{"compound": "polar orthorhombic (Pca21) HfO2 with Al on 6.25% of the cation sites and compensating vacancies on 1.56% of the O sites", "system": "(001) film at -1% biaxial strain, one quasi-random Hf30Al2O63 cell, single domain, axis 1 the long one and 3 along the polarization as counted from fluorite", "method": "PBEsol", "remark": "not checked against measurements", "C11 [GPa]": 375, "C22 [GPa]": 394, "C33 [GPa]": 409, "C23 [GPa]": 141, "C13 [GPa]": 116, "C12 [GPa]": 161}
{"compound": "gaseous NH2F", "system": "name: fluoroamine", "method": "ωB97M-V//ωB97X-D3(BJ)", "F-centred 2p character of the orbital holding the additional electron in the fragmented anion [%]": 68, "N-centred 2p character of the orbital holding the additional electron in the fragmented anion [%]": 31, "square root of the mean-square radius of the fragmented anion's excess-electron orbital [Å]": 1.6}